Simulation summary

We ran GGA-PBEsol on WTiSi2 in P4mm and found that its room-temperature resistivity is 14.0 μΩ cm.
We ran r²SCAN on W₃Al₄ in I4/mmm (remark: without LO-TO splitting) and found that its highest phonon wavenumber at q = 0 (without LO–TO splitting) is 358 cm^-1.
When NaCaTeI in R3m is calculated with PET-OMAD-S (machine-learned potential), the V/N is 32.9 Å³ per atom.
When γ-molybdenum monocarbide ((101̄0) biaxial strain, ε = +3%) is calculated with r²SCAN (remark: without LO-TO splitting), the highest phonon wavenumber at q = 0 (without LO–TO splitting) is 562 cm^-1.
When LaRh₂P₂ in I4/mmm is calculated with r²SCAN, the heat of formation is -1.18 eV/atom.
When Lu₂Ru₃Pt in R3̄m is calculated with WC, the calculated Eg is 0.00 eV.
When NbNi in P4/nmm is calculated with GGA-PBEsol (remark: without LO-TO splitting), the highest phonon wavenumber at q = 0 (without LO–TO splitting) is 251 cm^-1.
When Au₂AgPdIn₂ in P4̄m2 is calculated with HSE06 (remark: without LO-TO splitting), the highest phonon wavenumber at q = 0 (without LO–TO splitting) is 157 cm^-1.
We ran r²SCAN on SiRu₂O₆ in P3̄1m and found that its magnetic moment per atom is 0.22 Bohr magnetons per atom.
We ran HISS on ordered CuIn₀.₅Ga₀.₅O₂ in P6̄m2 and found that its calculated minimum vertical band gap is 3.887 eV.
We ran MACE-MPA-0 (machine-learned potential) on InScAlN₃ in C2/m and found that its heat of formation is -0.89 eV/atom.
When Hg4SSeTe2 in P3m1 is calculated with LDA, the V/N is 29.7 Å³ per atom.